First-principles data

## monoclinic Ag2Mn2GeS6 (C2/m)
r²SCAN shifted to the HSE06 gap results
calculated absorption onset energy minus bandgap: 0.26 eV
absorption threshold for vertical transitions at α = 10 μm⁻¹: 1.27 eV
absorption coefficient at 589 nm from direct transitions: 17 per μm
ideal PCE at 0.5 μm absorber thickness (direct transitions only): 22.1 %

## monoclinic TlLaBr4 (C2/c)
r²SCAN+rVV10 results
formation energy per atom: -1.7 eV/atom

## Mg7In3 (C2/m)
r2SCAN meta-GGA results
reflectivity for light of wavelength 450 nm: 84 %
reflectivity for light of wavelength 550 nm: 86 %
reflectivity for light of wavelength 633 nm: 85 %
reflectivity for light of wavelength 650 nm: 85 %

## monoclinic NaCoVSe3 (P21/m)
r2SCAN meta-GGA results
net spin moment: 0.1 μB per atom

## tetragonal Ba2Au3GaAl4 (P-4m2)
r2SCAN meta-GGA results
resistivity × MFP, worst axis: 46.5 ×10⁻¹⁶ Ω m²

## trigonal Mn3Si2Se6 (P-31c)
r2SCAN meta-GGA results
valence band effective density of states Nv at 300 K: 7.1e+19 cm^-3
ΔE to next VB (same spin): 0.00 eV
absolute VBM↑–VBM↓ separation: 0.25 eV

## monoclinic Sr2NdSbO6 (P21/c)
r2SCAN meta-GGA results
hole mass along the b-axis: 4.3 m_e
m* of holes at 26° from the normal to (100): 5.0 m_e
mh* at 7° from [10−1]: 5.7 m_e

## monoclinic KAg5F6 (C2/m)
r2SCAN meta-GGA results
r2SCAN band gap without spin-orbit coupling: 0.71 eV

## orthorhombic Tl5NbS4Cl2 (Amm2)
r²SCAN+rVV10 results
formation energy per atom: -0.9 eV/atom

## Nb2VMo8 (P1)
r2SCAN meta-GGA results
mean net atomic charge of Nb from Bader analysis: 0.50 e
mean net atomic charge of V from Bader analysis: 0.61 e
mean net atomic charge of Mo from Bader analysis: -0.20 e

## hexagonal Ca3IrGa3Ge2 (P-62m), iridium-193 Mössbauer spectra
r2SCAN meta-GGA results
δIS (Ir, rel. to Ir metal): 0.23 mm/s

## monoclinic ZnCrO3 (C2/c)
HSE06 hybrid DFT results
magnitude of the largest Cr magnetic moment within atomic spheres: 1.71 μB

## tetragonal SrAuZn2In (I4mm)
r2SCAN meta-GGA results
Au 5d electron count per atom (filled states): 9.8
normalized first moment of the occupied Au 5d projected density of states about EF: -4.79 eV
Zn 3d electron count per atom (filled states): 10
normalized first moment of the occupied Zn 3d projected density of states about EF: -7.40 eV
In 5s electron count per atom (filled states): 1.6
normalized first moment of the occupied In 5s projected density of states about EF: -5.61 eV

## tetragonal Sr2Rh4AgSn3 (P-4m2)
r2SCAN meta-GGA results
Rh 4d electron count per atom (filled states): 8.6
normalized first moment of the occupied Rh 4d projected density of states about EF: -2.13 eV
Ag 4d electron count per atom (filled states): 9.8
normalized first moment of the occupied Ag 4d projected density of states about EF: -4.76 eV
Sn 5s electron count per atom (filled states): 1.5
normalized first moment of the occupied Sn 5s projected density of states about EF: -7.85 eV

## monoclinic C13H19NO4S (P21)
r²SCAN+rVV10 shifted to the HSE06 gap results
absorption threshold for vertical transitions at α = 1 μm⁻¹: 4.98 eV
calculated absorption onset energy minus bandgap: 0.11 eV
absorption threshold for vertical transitions at α = 10 μm⁻¹: 7.42 eV
absorption coefficient at 589 nm from direct transitions: 0.00 per μm
ideal PCE at 0.5 μm absorber thickness (direct transitions only): 0.0 %

## monoclinic CaCuGe2O6 (C2/c)
r2SCAN meta-GGA results
absolute value of eQV_zz/h at the copper nucleus: 119 MHz
maximum copper nuclear quadrupole resonance (NQR) frequency: 59.5 MHz
Vzz at the Ge nucleus: -10.0 ×10²¹ V/m²
EFG asymmetry (Ge): 0.86
absolute value of eQV_zz/h at the germanium nucleus: 47.5 MHz
maximum germanium nuclear quadrupole resonance (NQR) frequency: 7.42 MHz

## rhombohedral AgCrS2 (R-3m)
r2SCAN meta-GGA results
Vzz at the S nucleus: 4.17 ×10²¹ V/m²
EFG asymmetry (S): 0.00
absolute value of eQV_zz/h at the sulfur nucleus: 7.00 MHz
maximum sulfur nuclear quadrupole resonance (NQR) frequency: 3.50 MHz

## monoclinic NaBa2CeSe4 (P2/m)
r²SCAN+rVV10 shifted to the HSE06 gap results
n(589 nm) at 42° from c: 2.23
index of refraction along b at a wavelength of 589 nm: 2.26
index of refraction at 589 nm along a principal axis tilted 23° from a: 2.32

## orthorhombic Rb3CdSn4 (Pmmn)
r2SCAN meta-GGA results
Cd-4d N(EF) per eV per Cd atom: 0.004
Sn-5s N(EF) per eV per Sn atom: 0.029
Sn-5p N(EF) per eV per Sn atom: 0.41

## NdMg5Ni (Cmcm)
r2SCAN meta-GGA results
real part of the relative permittivity at 633 nm: -12
imaginary part of the dielectric function at 633 nm: 22

## trigonal MgCd2O3 (P-3m1)
r²SCAN shifted to the HSE06 gap results
calculated absorption onset energy minus bandgap: 0.90 eV
absorption threshold for vertical transitions at α = 10 μm⁻¹: 3.37 eV
absorption coefficient at 589 nm from direct transitions: 0.00 per μm
ideal PCE at 0.5 μm absorber thickness (direct transitions only): 4.4 %

## body-centered cubic Au
r2SCAN meta-GGA results
remark: elastically unstable
theoretical density: 18.6 g/cm³
measured: Au (fc cubic, Fm-3m): density = 19.3 g/cm³ (293 K)

## NdNi2As2 (P4/nmm)
r2SCAN meta-GGA results
average Bader volume per Nd atom: 18.6 Å³
average Bader volume per Ni atom: 13.1 Å³
average Bader volume per As atom: 18.9 Å³

## orthorhombic Ta14NbSn (Cmmm)
r2SCAN meta-GGA results
unscreened intraband plasma energy: 4.56 eV
lowest unscreened intraband plasma energy over electric-field directions: 3.63 eV
lowest bulk plasmon energy: 21.15 eV
−Re(ε)/Im(ε) at a wavelength of 633 nm: 0.31
αs (opaque sample): 36 %
luminous transmittance of a 10 nm thick film: 30 %